{"formula": "body-centered cubic K", "measured": "C44 1.88 GPa (bcc, single crystal, 295 K, adiabatic)", "xc": "PBE+D3", "elastic constant C33 [GPa]": 4.8, "elastic constant C44 [GPa]": 3.1, "elastic constant C66 [GPa]": 3.1}
{"formula": "C40 CrSi₂", "sg": "P6₂22, no. 180", "measured": "formation enthalpy -100.5 kJ/mol (hexagonal, 298 K)", "xc": "vdW-DF2", "formation energy [eV per atom]": 0.11}
{"formula": "MnGeAs₂", "sg": "I-42d, no. 122", "xc": "PBE0", "computed least direct gap [eV]": 2.45}
{"formula": "BaZnF4", "sg": "Cmc21", "xc": "DFT (PBEsol)", "formation energy [eV per atom]": -3.11}